Calculations on Al4Se3SCl4 in P1 with MACE-MPA-0+D3(BJ) (machine-learned potential) yield a formation energy of -1.29 eV/atom.
With PBEsol, we obtain for LaCoGa3 in I4mm a formation energy of -0.52 eV/atom.
Calculations on Sr₂TlInBrCl₅ in P1, #1 with r2SCAN yield a formation energy of -2.07 eV/atom.
Calculations on ScAgSSe in Cm with optPBE-vdW yield a formation energy of -1.24 eV/atom.
With rSCAN, we obtain for CsIrTe2 in P63/mmc a formation energy of -0.60 eV/atom.
With RPA@r2SCAN, we obtain for LiTaOsSi in F4̄3m, #216 a formation energy of -0.46 eV/atom.
Calculations on SrLaZnIn in F-43m with AM05 yield a formation energy of -0.31 eV/atom.
With MACE-MPA-0 (machine-learned potential), we obtain for MgMn₆Se₅Te₂ in R3m, #160 (remark: not the ground state) a formation energy of -0.43 eV/atom.
Calculations on AgAl₄ in R3̄m, #166 with PET-OMat-S (machine-learned potential) yield a formation energy of -0.02 eV/atom.
With HSE06, we obtain for Cu₅In in R32, #155 a formation energy of -0.01 eV/atom.
Calculations on Zr₂Ti₂C₃ in R3̄m, #166 with PBEsol yield a formation energy of -0.80 eV/atom.
With r2SCAN, we obtain for MgIn2Hf3Ir6 in Immm a formation energy of -0.79 eV/atom.
With HSE06, we obtain for CuNi₂AuN in P4/mmm, #123 a formation energy of 0.00 eV/atom.
With PBEsol+D3(BJ), we obtain for ordered Mg₀.₂₅Cd₀.₇₅Ge₂ in R3̄m, #166 (remark: doubtful: it includes the strain energy of another functional's geometry) a formation energy of 0.14 eV/atom.
With r2SCAN+SOC, we obtain for Mg₂AuZn₃ in R3̄m, #166 a formation energy of -0.30 eV/atom.
Calculations on Tl₃TeCl in C2/m, #12 with r2SCAN+rVV10 yield a formation energy of -0.60 eV/atom.